Formula & Case & Method & Remark & NQCC C_Q for ¹⁷O [MHz] \\
\hline
indium gallium oxide (amorphous, 1 In per 2 Ga) & O atom (bonded to 2 In and 2 Ga; 3.37 Å from the defect) at interstitial H (charge +1; as a hydroxyl; nearest metals Ga at 2.3 Å, In at 2.6 Å, In at 2.6 Å, Ga at 2.7 Å and Ga at 2.7 Å) & LAK on r²SCAN geometries & such values missed their lab check; a learned potential made the glass & 2.65 \\
a-InGaZnO (In:Ga:Zn = 3:2:1) & O atom (bonded to 3 In; 2.34 Å from the defect) at interstitial H (charge -1; as H on metal; nearest metals Ga at 1.7 Å, In at 2.1 Å, In at 2.1 Å, In at 2.9 Å and Ga at 3.2 Å) & HSE06 on r²SCAN geometries & such values missed their lab check; a learned potential made the glass; usually not the lowest form at this charge & 5.06 \\